DFT results

1. MoVS4 in P2/m: rVV10 mean distance from the Mo site to its 6 nearest neighbours 2.437 Å
2. Mo3Se4TeS in Cm: r2SCAN+rVV10 mean distance from the Mo site to its 6 nearest neighbours 2.578 Å
3. Mo3TaSe6Te2 in P2/m: r2SCAN+rVV10 mean distance from the Mo site to its 6 nearest neighbours 2.575 Å
4. MoPt2Se4Te2 in C2/m: rVV10 mean distance from the Mo site to its 6 nearest neighbours 2.677 Å